formula, symmetry, system, functional, remark, calculated energy gap [eV]
CrGa2S4, P-3m1, -, HSE06 hybrid DFT, -, 0.00
TiSiC2, R3m, P = 4.5 GPa, HSE06 hybrid DFT, -, 2.09
NaIn2I3, Immm, -3% equibiaxial strain in (010), PBE0+SOC, -, 2.48
RbGaGeBr6, P312, -, HSE06 hybrid DFT, -, 2.89
MnMo3S8, R-3m, -, HSE06 hybrid DFT, -, 0.00
indium tantalate, Cmmm, lattice fixed to that of GaTaO4, HSE06 hybrid DFT, -, 4.54
Ag2ZnSnTe4, I-4, +0.75% biaxial strain in the (001) plane, SOGGA, doubtful: the gap is so narrow that the bands may be crossed or inverted, 0.02
IrRhAl2, Cmme, -, HSE12+SOC, -, 0.00
MgHg4STe4, Imm2, uniaxial [001] strain of -2%, HSE06 hybrid DFT, -, 0.35
GaAl3N2Bi2, Cmm2, -, r²SCAN+D3(BJ)+SOC, -, 0.00
SrCaPI, R3m, lattice fixed to that of SrCaAsI, HSE06 hybrid DFT, -, 2.55
WMo2O8, P-3m1, "(0001) biaxial strain, ε_∥ = +3%, ε_⊥ = 0", r²SCAN+rVV10, -, 0.00
Au2Ag3, Immm, -, HSE06 hybrid DFT, -, 0.00
Rb2LiTlCl6, Fm-3m, lattice fixed to that of Cs2LiTlCl6, HSE06 hybrid DFT, -, 2.87
KBaAs, F-43m, lattice fixed to that of KBaP, SCAN, -, 1.40
lithium hydrogen selenide, Ama2, -, HSE06 hybrid DFT, -, 3.77
KNbSe2, P6_3/mmc, lattice fixed to that of KNbS2, HSE06 hybrid DFT, -, 1.47
La6MoSe12, R-3, -, BLYP, -, 0.18
SrPdNiZn, R3m, -, HSE06 hybrid DFT, -, 0.00
Cu2Sc2S3Te, C2, -, HSE06 hybrid DFT, -, 1.30
HfTiVN3, P3m1, -0.8% equibiaxial strain in (0001), GGA-PBEsol, -, 0.00
KCdCl2Br, P4/mmm, -, B3LYP, -, 2.83
Sn3S3Se2Te, R3, -, r²SCAN+D3(BJ)-ATM+SOC, -, 0.57
GaBP2, P-4m2, +0.5% uniaxial strain along [001], GLLB-SC, -, 0.77